Calculated properties

* Mg2YSnN (space group P4/mmm), neutral C interstitial, 30-atom cell: GGA-PBEsol density of electronic states g(E) within roughly 0.4 eV on either side of the Fermi level 0.119 states/eV per atom
* tetragonal TiRhPtAu(100) surface (space group I-4m2), 5.9 Å thick: GGA-PBEsol E_surf 2.4 J/m²
* orthorhombic Zr2Ni2In(100) surface (space group Cmmm), 7.8 Å thick: HSE density of electronic states g(E) within roughly 0.2 eV on either side of the Fermi level 0.692 states/eV per atom
* SnAu2F8, Hg_Au defect in a sheet, on 1 of 6 sublattice sites: GGA-PBEsol calculated widest DOS gap near the Fermi level E_F 1.244 eV, calculated energy gap between occupied and unoccupied states 0.374 eV
* orthorhombic RuCo2PtAl4 (space group Cmmm), Pt_Ru (q = 0) defect, 32 atoms per supercell, pure elements as reference: SevenNet-0 (machine-learned potential) ΔE_f -0.3 eV
* rhombohedral ordered In0.5Ga1.5NAs (space group R3m): GGA-PBEsol (remark: without LO-TO splitting) top zone-centre optical mode 597 cm-1
* Pd7AgSe2 (space group I4/mmm), neutral Pd vacancy (11-fold site), 30-atom cell: GGA-PBEsol density of electronic states g(E) within roughly 0.4 eV on either side of the Fermi level 0.651 states/eV per atom
* uranyl fluoride (UO2F2), 2D sheet: LDA+U+SOC CBM depth below vacuum 5.7 eV
* diamond cubic Si (space group Fd-3m), F substituting for Si, 1 in 32: GW (G0W0@HSE06) calculated widest DOS gap near the Fermi level E_F 0.501 eV, calculated energy gap between occupied and unoccupied states 0.501 eV [experiment: undoped Si (adamantine, Fd-3m): band gap 1.12 eV (300 K)]
* orthorhombic ordered Mg0.4Cd0.4Zn0.2S(100) surface (space group Imm2), 6.0 Å thick: r²SCAN E_vac − E_VBM 6.1 eV
* monoclinic ordered Sc0.1Ga0.1In0.6Al0.2N (space group C2): HSE mass density 6.009 g cm⁻³, mean nearest-neighbor separation 2.053 Å, lattice constant a 4.812 Å, b 23.81 Å, c-axis lattice parameter 4.812 Å, lattice angle β of the conventional cell 90.02 degrees
* orthorhombic W3B(010) surface (space group Cmcm), 4.6 Å thick: GGA-PBEsol work function φ 4.9 eV
* Y4ZnSe3 (space group Pm-3m), Hg substituting for Zn, 1 in 4: r²SCAN (remark: doubtful) substitution energy -0.5 eV
* tetragonal Lu2MoO6(101) surface (space group I-42m), 15.4 Å thick: HISS CBM depth below vacuum 2.9 eV
* triclinic BaBS3 (space group P1), La_Ba defect (10-fold site), on 1 of 6 sublattice sites: r²SCAN lattice constant a 4.365 Å, b 6.697 Å, c-axis lattice parameter 9.275 Å, mean distance between the dopant and its 10 nearest neighbours 3.090 Å, relative change in mean atomic volume -3.822 %
* monoclinic RhTeBr (space group C2/m), 2D sheet, 3L: HISS+SOC calculated lowest direct bandgap 2.111 eV
* tetragonal PdCuAsO(100) surface (space group P4/nmm), 3.9 Å thick: r²SCAN mean nearest-neighbor separation 2.125 Å, film thickness (nucleus to nucleus) 2.537 Å, shortest interatomic distance 1.900 Å
* orthorhombic Hf2NbAl(010) surface (space group Cmcm), 9.9 Å thick: HSE calculated band-gap energy 0.0 eV
* cubic MgRhPdGa (space group F-43m), Ga_Pd (q = 0) defect, 32 atoms per supercell, pure elements as reference: optB88-vdW (remark: doubtful: it includes the strain energy of another functional's geometry) ΔE_f 2.2 eV
* trigonal Ru3IrCo3 (space group P3m1): r²SCAN density of electronic states g(E) within roughly 0.4 eV on either side of the Fermi level 0.923 states/eV per atom, spin polarisation of the electronic states near the Fermi level -16.17 %, maximum site-projected spin moment 2.032 μB
* monoclinic Rb5H3Cl2(010) surface (space group C2/m), 4.3 Å thick: vdW-DF-cx (remark: doubtful: the cells may differ in a second way, such as a distortion that only some of them made, so their differences needn't come from the stated change) E_vac − E_VBM 3.5 eV
* hexagonal Sr4Pd5Zn3 (space group P-6m2), In_Zn defect (site 2 of 2), on 1 of 9 sublattice sites: GGA-PBEsol substitution energy -0.1 eV
* B2 VRu (space group Pm-3m), Sr substituting for V, 1 in 16: MS-B86bl substitution energy 4.1 eV
* cubic LiZrPdAl (space group F-43m), Mg_Li defect, on 1 of 8 sublattice sites: r2SCAN+D3(BJ)-ATM substitution energy 1.0 eV